Computed values

OH-terminated α-cristobalite SiO2(101) with 4.9 OH nm⁻² as single silanols, reaction O-Sn(tBu)(NMe2)2* + H2O → O-Sn(tBu)(NMe2)(OH)* + HNMe2 (co-reactant's ligand exchange; following O-H* + Sn(tBu)(NMe2)3 → O-Sn(tBu)(NMe2)2* + HNMe2; the grafted Sn is bonded to one O of the surface), periodic cell with a 1.63 nm² cross section | r2SCAN+rVV10 (remark: not checked against measurements) | reactant adsorption energy (negative if bound) -0.74 eV | E(separated products) − E(separated reactants) -0.08 eV | reaction energy from separated reactants to separated products at the most favorable site found -0.35 eV | reaction energy from isolated reactants to adsorbed products (before desorption) -0.81 eV | E_des of the gas-phase product 0.73 eV